{"formula": "ordered Ge₀.₅Si₀.₅O₂", "sg": "No. 113", "case": "Ga dopant on a Ge site, 1/4 substitution", "xc": "PET-OMAD-S+D3(BJ) (machine-learned potential)", "substitutional energy [eV]": 1.4}
{"formula": "Hf2Ta3C5", "sg": "R-3m", "xc": "TPSS", "remark": "doubtful: it includes the strain energy of another functional's geometry", "ΔE_f [eV per atom]": -0.9}